[r²SCAN] Cu9Se8 (R3m): 3d-projected electron count per Cu site in the occupied bands = 9.6, normalized first moment of the occupied Cu 3d projected density of states about E_F = -2.57 eV, 4p-projected electron count per Se site in the occupied bands = 4.8, normalized first moment of the occupied Se 4p projected density of states about E_F = -3.37 eV